compound	symmetry	system	method	remark	result
CsSrFe4As4	C2/m, no. 12	-	SevenNet-l3i5 (machine-learned potential)	-	Hill-averaged shear modulus G_H 24.87 GPa; VRH-averaged elastic modulus E 66.03 GPa; Hill-averaged Poisson ratio 0.327; polycrystalline longitudinal elastic wave velocity v_l 3.959 km s⁻¹; transverse acoustic velocity v_T in polycrystalline form 2.006 km s⁻¹; Debye temperature Θ_D from the average sound velocity 246.7 K
WMoS4	-	2D sheet	PET-OMat-S (machine-learned potential)	without LO-TO splitting	top zone-centre optical mode 448 cm⁻¹
ZrCS	C2/m, no. 12	-	AM05	-	near-Fermi-level density of states (DOS, window half-width ≈ 0.2 eV) 0.246 states/eV per atom
Ga2PSb	P-4m2	+2.4% biaxial strain in the (001) plane	CHGNet 0.3.0+D3(BJ) (machine-learned potential)	-	V/N 23.9 Å^3/atom
hafnium titanate	P2_1/c, no. 14	-2% strain applied along the [100] axis	GGA-PBEsol	-	V/N 11.3 Å^3/atom
Ga5AlP6	Cm, no. 8	+2% (001) biaxial strain	GGA-PBEsol	-	V/N 20.8 Å^3/atom
GaAlN2	P3m1, no. 156	at the lattice parameters of InAlN2	GGA-PBE	-	calculated direct band gap 1.485 eV
Fe3Co2NiB2	P2_1, no. 4	-	GGA-PBE	-	largest on-site spin moment 2.360 Bohr magnetons